With RPBE, we obtain for Al diffusion along the Σ5(310)[001] symmetric tilt GB in bcc Mo (remark: the same calculation in r2SCAN missed its lab check) a relative energy of substitutional Al, referenced to the most stable Al state there of 0.00 eV and an excess energy of interstitial or interstitialcy Al over the most favorable Al state there of 1.57 eV.
With optB88-vdW//rev-vdW-DF2, we obtain for the decomposition of surface-bound CH₃CCH to surface-bound CH₂CCH and hydrogen adatom on Ir(100) (remark: the same calculation in rev-vdW-DF2 missed its lab check) an activation energy from the adsorbed reactant of 0.72 eV and an apparent activation energy relative to the gas-phase reactant of -2.84 eV.
With harmonic transition-state theory on optB88-vdW//rev-vdW-DF2, we obtain for NiCl₂* → NiCl* + Cl* on Al/Ni-terminated NiAl(110) with 7.5 Cl/nm² preadsorbed (in-plane cell area 0.94 nm²) (remark: the same calculation in rev-vdW-DF2 missed its lab check on clean surfaces' barriers; the saddle has no imaginary mode on a rigid slab; the layer rearranges into a higher form than its reference, and a lower one may exist) a log10(k_rev/s⁻¹) at 300 °C, per site at unit coverages of 3.3 and a log10 of the reactive sticking coefficient at 300 °C, neglecting site blocking by the layer of 0.0.
With PBEsol on r2SCAN geometries, we obtain for the recoil ejection of H from the surface of rearranged form of bare monoclinic HfO2(001), then modified (added HCl: 0.9 per nm²) (1.06 nm² slab at 0 K, outermost H launched along the outward normal, 1 bond to substrate O) (remark: not checked against measurements) a frozen-geometry removal energy E_rem of neutral H of 5.47 eV.
With PBEsol on HSE06 geometries, we obtain for magnesium on the germanium site in alpha-quartz germanium(IV) oxide in P3₁21 (charge -1, spin 1/2, about C2 symmetry, nucleus: O with 2 Ge at 1.74 to 1.75 Å, 2.93 Å from the atom with the most spin, mean of 2 alike) an isotropic hyperfine parameter a for ¹⁷O of 1.00 MHz, a ¹⁷O dipolar hyperfine coupling T (A∥ = a_iso + 2T) of -4.20 MHz, a ¹⁷O quadrupole coupling constant of -7.44 MHz and a local spin population from Voronoi analysis of 0.025 electrons.
Calculations on the etch step H2O2(g) → H2O (near the surface, with no covalent bond to it) + O (on the site's neighbour Si and a further Si), with the surface's Si-Si parted (the first reaction of H2O2 near the C-Si back bond of (*Si)2(*SiH)CH; C in place of the reacting Si atom) on H-Si(100) surface (2×1, 1 H on each dimer atom) (simulation cell of 1.18 nm²) with transition-state theory on HSE06-D3(BJ)//r2SCAN+rVV10 (remark: r2SCAN+rVV10 missed its lab check on barriers; another bond may react more easily) yield a decadic logarithm of the barrier-crossing frequency per vacant site in s⁻¹ from the gas at 1 Torr and 25 °C of -6.5, a decadic logarithm of the barrier-crossing frequency per vacant site in s⁻¹ from the gas at 1 Torr and 250 °C of -2.6, a decadic logarithm of the barrier-crossing frequency per vacant site in s⁻¹ from the gas at 1 Torr and 600 °C of -0.3, a log10 of the rate constant in s⁻¹ for reaction from the adsorbed state at 25 °C of -1.7, a log10 of the rate constant in s⁻¹ for reaction from the adsorbed state at 250 °C of 4.2 and a log10 of the rate constant in s⁻¹ for reaction from the adsorbed state at 600 °C of 7.4.
With r2SCAN molecular dynamics, we obtain for one impact of a neutral 25 eV Kr atom on a-SiO₂ with surface Si–CH₃ groups (4.1 nm⁻²) (impinging along the normal, lateral distances 0.98 Å to H raised 1.2 Å above the top and 1.54 Å to H raised 1.4 Å above the top, 0 K slab, depths referenced to the host's top atom (positive below, negative above)) (remark: the total energy wasn't well conserved; one trajectory, not a mean; a learned potential made the glass) a kinetic energy of the impinging particle at a simulation time of 50.8 fs of 10.93 eV, a kinetic energy of the impinging particle at a simulation time of 64.5 fs of 7.87 eV, a kinetic energy of the impinging particle at a simulation time of 174.6 fs of 5.14 eV, a kinetic energy of the impinging particle at a simulation time of 349.4 fs of 2.18 eV, a kinetic energy of the impinging particle at a simulation time of 489.4 fs of 1.52 eV and a kinetic energy of the impinging particle at a simulation time of 668.7 fs of 2.07 eV.
With HSE06, we obtain for the complex formed by aluminum on the silicon site and boron on the silicon site in β-trisilicon tetranitride in P6₃/m (charge -1, spin 1/2, about Cs symmetry, nucleus: N with 1 B at 1.63 Å, 1 Si at 1.78 Å and 1 Al at 1.90 Å, with the most spin) a ¹⁴N A-tensor eigenvalue of smallest magnitude of -8.13 MHz, a ¹⁴N principal hyperfine coupling constant (middle by magnitude) of -8.31 MHz, a largest-magnitude principal component of the nitrogen-14 hyperfine interaction of 105 MHz and a core spin-polarisation contribution to the ¹⁴N Fermi contact term of -37.8 MHz.
With HSE06 on r2SCAN geometries, we obtain for a Ga atom (bonded to 4 O and 1 H; to 4 O without the defect; 1.85 Å from the defect) at an O vacancy with one H 2.7 Å away (charge -1; as H on metal; the missing O was bonded to 1 In, 1 Ga and 1 Zn; the metals nearest to the vacant site are In at 1.3 Å, Ga at 1.6 Å, Zn at 2.7 Å, In at 3.1 Å and Ga at 3.4 Å) in amorphous InGaZnO4 (cooled at 270 K/ps) (remark: such values missed their lab check; a learned potential made the glass; metals trap two of the electrons, and in HSE06 such forms are almost never as stable as charge +1) a C_Q(⁷¹Ga) of 17.1 MHz.
With DD-r2SCAN, we obtain for the complex formed by boron on the gallium site and lithium on the gallium site in wurtzite gallium mononitride in P6₃mc (total spin moment of 0 μB in the 0 charge state and 1 μB in the -1 charge state) (remark: the same atoms are lower as another defect; a lower electronic state was found; one vibration describes it poorly; from an extrapolated curve; such values missed their lab check) a Huang–Rhys factor in charge state -1, starting from the geometry of charge state 0 of 61.
With HSE06 ΔSCF on r2SCAN geometries, we obtain for a Zn atom (neighbours O at 1.92, 2.00, 2.04 and 2.12 Å; nearest metal Ga at 3.08 Å; 2.84 Å from the defect) at interstitial H (charge +1; as a hydroxyl; nearest metals Ga at 2.3 Å, Zn at 2.4 Å, Zn at 2.8 Å, Ga at 3.0 Å and Ga at 3.3 Å) in amorphous ternary oxide containing gallium and zinc in a mole ratio of 5 to 1 (remark: not checked against measurements; a learned potential made the glass; without the cell's charged background, about 0.2 eV higher per unit of positive charge) a zinc 2p core-level binding energy minus its mean value in the film without defects of 0.67 eV.
With r2SCAN+rVV10, we obtain for Ti(OiPr)4 adsorbed on Ge(100)-(2×1), with one OH and one H on each dimer, and every OH on the same side of the row (coverage 0.39 per nm², reacted: TiC12H29O5 (with OH from the surface, on Ge)) (remark: not checked against measurements; other products may be lower) an E_ads for reactive adsorption from the gas phase (negative if exothermic) of -1.29 eV.
Calculations on C interstitial near the nitrided SiO₂/4H-SiC interface on the polar faces (1.8 Å into the amorphous SiO2 from interface 1, the Si face, (0001), of 4H-SiC against nitrided SiO2, bonded to 1 C + 1 H at charge +2, bonded to 1 C + 2 Si at charge -2) with r²SCAN (remark: one site in one model; a metastable level in HSE06; its rebonding leaves an atom further out short of a bond; the defect moves or rebonds away from this site; not converged with the cell's size; the same calculation in HSE06 missed its lab check) yield a defect level (+2/+1) above EV of 4H-SiC of 0.25 eV.
With PBEsol, we obtain for a 6-atom In cluster on the bare GaAs(110) surface (unreacted with the surface) (remark: the same calculation in r2SCAN+rVV10 missed its lab check; the flat form isn't level) a relative energy of the upright or heaped isomer with respect to the flat-lying isomer of 0.56 eV.
Calculations on Si-site P-doped Si₃Ge (P-4m2, P/(P+Si) = 0.521%, N_P = 1.9×10²⁰ cm⁻³) (ordered-alloy host, neutral dopant superlattice, 4 Si nearest neighbors, lattice fixed at the undoped r2SCAN value, -42m site, without SOC) with r²SCAN (remark: not checked against measurements; another form is close in energy, and other methods may prefer it) yield a v_doped/v_undoped (band velocity at the Fermi surface, supercell folding corrected) of 1, an unfolded spectral weight at the Fermi level of 99 %, a P-projected weight of the band at EF of 0.8 % and a percentage contribution of the replaced atom to the undoped band at the Fermi level of 0.3 %.
Calculations on an H interstitial near the Si₃N₄/GaN(11̄00) interface (4.6 Å into the amorphous Si3N4 from interface 2, bonded to 1 N at charge +1, bonded to 1 Si at charge -1, Fermi level at the VBM of GaN, against H2 molecules) with HSE06 (remark: one site in one model; not checked against measurements) yield an E_f (q = +1) of -3.32 eV, an E_f (q = 0) of 2.78 eV and an E_f (q = -1) of 4.38 eV.